First-principles data

Formula  Symmetry  Case  Theory  Remark  Result
α-quartz SiO2  P3221  vacancy of Si, net spin 1 μB at charge -1 and 0 μB at charge -2, in a metastable form at charge -2  DD-r2SCAN  one charge is never the lowest (negative U); one vibration describes it poorly; such barriers missed their lab check, and real ones can be far lower  ΔE_b for e⁻ capture (Marcus), initial charge state -1 1.31 eV
adsorbate-free monoclinic HfO2(001) surface  -  ordered monolayer of the amine C4H11N (R-NH2 → RNH2*, R = butyl), 2.53 molecules/nm², 2 per cell  optB88-vdW on rev-vdW-DF2 geometries  not checked against measurements; includes a rearrangement of the surface  energy of reaction per attached molecule starting from the unfunctionalised substrate and the gas (negative if downhill) -2.22 eV
indium zinc oxide (amorphous, 1 In per 2 Zn)  -  no defects, quench #1  r2SCAN ΔSCF  such values missed their lab check; a learned potential made the glass  shift in mean XPS binding energy difference (O 1s − In 3d), referenced to crystalline In2O3 -0.07 eV; shift in mean XPS binding energy difference (O 1s − Zn 2p), referenced to crystalline ZnO -0.59 eV
WAl5  P6322, No. 182  exchange of a host Al atom with a neighboring Al vacancy, Al(2b) → Al(2d) jump, 2.81 Å, fractional vector (0.33, 0.67, 0)  PBEsol  not checked against measurements  migration energy E_m 0.39 eV; energy barrier for the reverse jump 0.54 eV
tantalum monoboride (TaB)  Cmcm, No. 63  -  TASK  not checked against measurements  ballistic conductance per unit area across the (111) plane 0.490 ×10¹⁵ S/m²; mean ballistic G/A, averaged over all planes 0.511 ×10¹⁵ S/m²
gaseous TaCl4(NEt2)⁻  -  doublet, anion of: tetrachloro(diethylamido)tantalum  ωB97X-D3(BJ)  -  net Hirshfeld charge on the Ta atom 0.47 e; lowest Hirshfeld partial charge on any Cl atom -0.32 e; most positive Cl net atomic charge by Hirshfeld partitioning -0.28 e; net Hirshfeld charge on the diethylamide ligand -0.28 e; Hirshfeld spin population ρ_spin(Ta) 0.79; lowest Hirshfeld atomic spin density among the Cl atoms 0.01
gaseous CH2Br  -  name: bromomethyl radical  r2SCAN-D4//ωB97X-D3(BJ)  -  adiabatic ionisation energy 8.79 eV
(100)-oriented Si substrate (2×1, every dimer atom bonded to one H) relative to an amorphous SiO2 substrate (4.1 OH/nm²)  -  initial uptake of (cyclopentadienyl)tris(dimethylamido)hafnium with no inhibitor, at 10 Pa precursor  transition-state theory on ωB97M-V//r2SCAN+rVV10 (no better than guessing on published processes)  r2SCAN+rVV10 missed its lab check on sticking probabilities; first steps on ideal surfaces, not a film's selectivity; one patch of a glass that a learned potential made; the slab has a lower form; this approach missed its lab check on selectivity  log10 uptake rate ratio (H-terminated Si/SiO2) at 150 °C -7.1; log10 uptake rate ratio (H-terminated Si/SiO2) at 250 °C -7.0; log10 uptake rate ratio (H-terminated Si/SiO2) at 350 °C -6.8
adsorbed N2O on Pt(111)  -  -  rev-vdW-DF2  -  change in zero-point energy upon adsorption 0.01 eV; net adsorbate charge (Bader partitioning of the electron density) -0.01 e; adsorption-induced work function change at a coverage of one adsorbate per 1.29 nm² -0.32 eV; highest harmonic vibrational frequency of the adsorbate 2246 cm⁻¹
a free-standing (100) film of 6 cation layers cut from antipolar orthorhombic (Pbca) ZrO2  -  indexed on a 10.1 × 5.3 × 5.1 Å cell, 1×2 cell, bare  HSE06 on r2SCAN+rVV10 geometries  this method missed its lab check; the k-mesh can miss a band edge  ionisation energy from the bulk band edge (mean of both faces) 8.53 eV
an interstitial O2 molecule in amorphous In-Ga oxide (In:Ga = 1:2)  -  at a site beside a void where it rests at charge 0 as a triplet O2 molecule, with O bonded to In at 2.48 Å, and O bonded to no metal  HSE06 (relaxed in HSE06)  a learned potential made the glass; not checked against measurements, and a related check on crystals missed; one site in one model  effective two-electron correlation energy (U_eff) 0.06 eV
the gas-phase dissociative ionization e⁻ + GeMe(OMe)2 → Ge(OMe)2⁺ (rearranged) + CH3 + 2 e⁻  -  -  PBE0-D3(BJ)//ωB97X-D3(BJ)  not checked against measurements  thermodynamic threshold (T = 0 K) 9.85 eV
cobalt (Co)  Fm-3m, No. 225  -  r2SCAN on rescaled PBEsol geometries  not checked against measurements  bulk Sharvin conductance per unit area in the [011] direction at 300 K 1.30 ×10¹⁵ S/m²
zincblende silicon carbide  -  Si-site Ti  DD-RSH-CAM  this method missed its lab check  only stable charge state q 0.00 e
the gas-phase reaction SiH3Cl + NH3 → SiH2Cl(NH2) + H2  -  -  ωB97M(2)//PBE0-D3(BJ)  not checked against measurements; the barrier from the reactants' complex may be much higher  enthalpy of activation, ΔH‡, at T = 298 K for a single step, with separated reactants as the zero of enthalpy 143.9 kJ mol⁻¹
acid ionization C7H7N2⁺(aq) ⇌ H⁺(aq) + C7H6N2(aq)  -  ligand, in any protonation state: benzimidazole  r2SCAN-D4/SMD//B3LYP-D4 with 12 explicit outer waters  the method's mean absolute error on like measurements is 2.0 log units  acidity constant pK_a at 25 °C 3.5
molybdenum (Mo)  Im-3m, No. 229  pure shear stress on the (110) plane in the [1-10] direction  r²SCAN  not checked against measurements  engineering shear strain γ at the ideal shear strength 15.8 %
TiRuP  P-62m  r2SCAN structure  PBEsol + Boltzmann transport with a constant mean free path  the same calculation in r2SCAN missed its lab check; so anisotropic that a polycrystal's value can lie far from the mean  apparent carrier concentration from the magnitude of the mean Hall coefficient at 295 K 1.39 ×10²² cm⁻³; carrier Hall mobility normalised to a mean free path of 1 nm at 295 K 3.12 cm² V⁻¹ s⁻¹
F on O's site in amorphous In2O3  -  at an O site originally bonded to In at 2.09 Å, In at 2.10 Å, In at 2.17 Å  HSE06 (relaxed in HSE06)  a learned potential made the glass; not checked against measurements; one site in one model  (+1/-1) thermodynamic transition level below the conduction band edge -1.21 eV
(0001)-oriented β-Si3N4 functionalized with OH (6.0 nm⁻²) and NH (6.0 nm⁻²)  -  ordered monolayer of the silanetriol C4H12O3Si (O-H* + R-Si(OH)3 → O-Si(OH)2R* + H2O, R = butyl), 2 molecules/nm², 1 per cell  rev-vdW-DF2  not checked against measurements; the silanes aren't cross-linked  energy of reaction per attached molecule starting from the unfunctionalised substrate and the gas (negative if downhill) -0.90 eV; reaction energy per unit area relative to the uncoated surface and gas-phase molecules (negative = favorable) -1.8 eV/nm²
gas-phase BH3⁺ production via e⁻ + BH3(AsH3) → BH3⁺ + AsH3 + 2e⁻  -  -  PBE0-D3(BJ)//ωB97X-D3(BJ)  not checked against measurements  thermodynamic threshold (T = 0 K) 12.57 eV
added Ag atom in a-SiO2  -  charge state -1, E_F at midgap, averaged over the lowest-energy site of each cell  DD-PBE0 on r2SCAN geometries  not checked against measurements; a learned potential made the glass  solution energy relative to an isolated Ag atom 3.19 eV
bare Cu(111) versus amorphous Si3N4 with 4.3 NH2 and 4.3 NH per nm²  -  initial uptake of isopropoxodimethylaluminium with no inhibitor, precursor at 10 Pa  transition-state theory on optB88-vdW//r2SCAN+rVV10 (no better than guessing on published processes)  r2SCAN+rVV10 missed its lab check on sticking probabilities; first steps on ideal surfaces, not a film's selectivity; one patch of a glass that a learned potential made; the limits are for a further step that takes 1 s or no time; the slab has a lower form; this approach missed its lab check on selectivity; uptake on Cu(111) may be too high  lower limit of the common logarithm of the Cu(111)-to-Si3N4 uptake-rate ratio at 350 °C -1.3; maximum log10 ratio of uptake rates, Cu(111) over Si3N4, at 350 °C (upper bound) -0.2
gas-phase dissociative ionization e⁻ + GeMe(SiH3) → GeMe + SiH3⁺ + 2 e⁻  -  -  B2GP-PLYP-D3(BJ)//ωB97X-D3(BJ)  not checked against measurements  thermodynamic threshold (T = 0 K) 10.41 eV
tricobalt boride (Co3B)  Pnma, No. 62  -  optB88-vdW//rev-vdW-DF2  not checked against measurements; a lower electronic state may exist  ΔH_f(298 K), harmonic approximation -0.165 eV/atom
cyclo[C(CHCH2)CCCHCH]* → cyclo[C(CHCH)CCCHCH]* + H* on Ru(10-15)  -  -  optB88-vdW//rev-vdW-DF2  not checked against measurements  surface reaction energy ΔE, each adsorbate in its own cell -0.04 eV
monoclinic gallium oxide  -  Ga interstitial, charge +3, on the Ga site with 6 O at 1.94 to 2.08 Å, atom: Ga with 4 O at 1.78 to 1.99 Å, part of the defect  PBEsol ΔSCF on r2SCAN geometries  such values missed their lab check, which had only other elements  ΔE_B(Ga 2p) relative to the perfect-crystal Ga site average 1.88 eV
GaF3(01-12) with one added GaF3 unit  -  reaction Ga* + F* + Hacac(g) → Ga(acac)* + HF(g) at the added Ga atom (originally bonded to 6 F), cell area 2.01 nm²  RPBE//r2SCAN+rVV10  not checked against measurements  reaction energy of ligand uptake 0.47 eV
the gas-phase protolysis Rh(CH2CHCH2)(CO)2 + N2H4 → Rh(NH2NH)(CO)2 + CH3CHCH2  -  -  PBE0-D3(BJ)//ωB97X-D3(BJ)  the same calculation in ωB97M-V missed its lab check on activation energies  ΔH‡(298 K) relative to separated reactants on the singlet surface 55.8 kJ mol⁻¹
the gas-phase dissociative ionization e⁻ + SiOF → SiF⁺ + O + 2 e⁻  -  -  B2GP-PLYP-D3(BJ)//ωB97X-D3(BJ)  not checked against measurements  thermodynamic threshold (T = 0 K) 12.98 eV
aqueous cleavage of the Al-O bond of Al(OH)2(H2O)-OAl(OH)2(H2O) (a cluster model of Al2O3) by oxalic acid  -  3 additional explicit water molecules, 1 M etchant, pathway in which the metal first binds the incoming group  ωB97M-V/SMD//B3LYP-D4  this method missed its lab check; includes the metal's uptake of water; the metal may hold too few waters; forms with a further bridge, which can be much lower, were left out  E_el(reactant complex) − E_el(separated reactants) -77.7 kJ mol⁻¹; electronic energy of the first transition structure (Al–O formation accompanied by 2 H transfers) measured from the reactants at infinite separation -62.8 kJ mol⁻¹; electronic energy ΔE of intermediate 1 (bond unbroken, new ligand other than H₂O on the metal centre) with respect to the free reactants -118.6 kJ mol⁻¹; electronic energy ΔE of intermediate 2 measured from the isolated reactants, with the bond retained and a new non-aqua ligand on the metal -194.5 kJ mol⁻¹; electronic energy of the third transition state (Al–O bond breaking) with respect to the separated reactants -119.1 kJ mol⁻¹; E_elec(PC) rel. to isolated reactants -143.8 kJ mol⁻¹
amorphous Zn2SiO4  -  reaction Si-O + H2O → Si-OH + H-O of one molecule with one Si-O bond, at one 1.65 Å bond picked as typical, with the attacked Si bonded to 4 O, and the leaving O to 1 Si and 2 Zn at angles of 117° and 134° to the bond, in the product  r2SCAN+rVV10  a learned potential made the glass; other bonds change too  Si(attacked)–O(leaving) distance 3.58 angstrom; distance between the attacked Si and the O of the molecule 1.64 angstrom; internuclear distance r from the transferred H to the O of the attacking molecule 2.59 angstrom; distance between the leaving O and the transferred H 0.98 angstrom